With r2SCAN+U, we obtain for the (110) surface of Ba2TaMoO6 in Fm-3m (ending in 2 O over Ba2TaMoO2) a Δz of surface O (positive away from the slab center) of -0.14 Å.